Simulation summary

C, sheet, -0.8% biaxial strain in its plane by AM05 (remark: doubtful) => work function 4.4 eV
CaGeSe3, sheet by r2SCAN (remark: doubtful) => work function 7.0 eV
ordered ZrTa0.5Nb0.5S2Se2, sheet, +0.75% biaxial strain in its plane by r2SCAN (remark: doubtful) => work function 5.3 eV
AlBiMnTe4, sheet by PBE (remark: doubtful) => work function 5.0 eV
WSeTe, sheet by PBE => work function 4.5 eV
ReWS4, sheet, +0.5% biaxial strain in its plane by PBE => work function 4.3 eV
TaS2, sheet by PBE => work function 6.0 eV
ReSTe, sheet, on the lattice of NbSTe by RPBE (remark: doubtful) => work function 3.4 eV
ordered W0.5Mo0.5TeS, sheet, +1.2% biaxial strain in its plane by optB88-vdW => work function 4.8 eV
SnNiO2Cl2, sheet, -0.75% uniaxial strain along a shortest lattice vector by LDA (remark: doubtful) => work function 4.6 eV
VSnS4, sheet, on the lattice of VSnSe4 by PBEsol => work function 6.1 eV
WNBr, sheet by r2SCAN (remark: doubtful) => work function 5.3 eV
TaMoTe4, sheet by rev-vdW-DF2 => work function 5.0 eV
MoReS4, sheet by PBEsol => work function 4.5 eV
NbPtS4, sheet by vdW-DF-C09 => work function 5.2 eV
ordered ReTe1.5S0.5, sheet, on the lattice of W2Te3S by PBEsol (remark: doubtful) => work function 4.4 eV
FeCa2O3Cl, sheet by r2SCAN => work function 4.5 eV
NbSSe, sheet by PBE (remark: doubtful) => work function 5.6 eV
Sc2ZnS4, sheet by HSE03 (remark: doubtful: this k-mesh is coarse for a metal) => work function 7.1 eV
GeBiInTe4, sheet by PBE (remark: doubtful) => work function 5.1 eV
SnZrSe4, sheet, on the lattice of TiSnSe4 by LDA => work function 5.7 eV
VSe2, sheet, +1.5% biaxial strain in its plane by PBE (remark: not the ground state) => work function 5.0 eV
Ge3S2Te3Se, sheet, on the lattice of Sn3S2Te3Se by PW91 (remark: doubtful) => work function 5.6 eV
HfSrTe6, sheet, +1% biaxial strain in its plane by PBEsol (remark: doubtful) => work function 5.1 eV
TiSe2, sheet by PBEsol => work function 5.3 eV
MoZrTe4, sheet by PBE (remark: doubtful: it relaxed to a cell whose proportions differ from the given one's by over 8%) => work function 5.1 eV
Ga2SeTe2, sheet by r2SCAN => work function 5.3 eV
YCl, sheet, +2.4% biaxial strain in its plane by PBEsol+SOC => work function 4.6 eV
ordered Zr0.5Ti0.5SSe, sheet, +2% uniaxial strain in its plane, at right angles to a shortest lattice vector, other dimensions held by PBEsol => work function 5.5 eV
ReMoW2SeS7, sheet by r2SCAN (remark: doubtful) => work function 4.1 eV
Sb2TaNbS8, sheet, -0.5% biaxial strain in its plane by HSE06+D3(BJ)-ATM => work function 5.6 eV
YCI, sheet, +1.2% biaxial strain in its plane by PBEsol => work function 4.6 eV